{"formula": "Mg6Zn2N", "sg": "Fm-3m", "xc": "r²SCAN", "electron-phonon mass enhancement parameter λ": 0.287, "conduction-electron mean free path at room temperature [nm]": 16.09}
{"formula": "ZrTiMo2N2", "sg": "Pm", "xc": "r²SCAN", "electron-phonon mass enhancement parameter λ": 0.545, "conduction-electron mean free path at room temperature [nm]": 3.694}
{"formula": "PtAl3", "sg": "Cmcm", "xc": "r²SCAN", "electron-phonon mass enhancement parameter λ": 0.315, "conduction-electron mean free path at room temperature [nm]": 16.45}
{"formula": "Zr3Mo3C4", "sg": "C2", "xc": "r²SCAN", "electron-phonon mass enhancement parameter λ": 0.722, "conduction-electron mean free path at room temperature [nm]": 1.889}